Computed values

Sc3TiN4 [Pm-3m], element: Ti; r²SCAN, harmonic; root-mean-square displacement of Ti along one axis at 298 K by r2SCAN 0.066 Å